When gaseous CrMe⁻ (quintet, anion of: methylchromium) is calculated with ωB97X-D3(BJ), the Cr-C distance is 2.110 Å.

We ran ωB97X-D3(BJ) on gaseous CrCp2⁺ (quartet, cation of: bis(cyclopentadienyl)chromium) and found that its Cr-C distance (center to ligand) is 2.198 Å and its Cp-Cr-Cp angle is 180 degrees.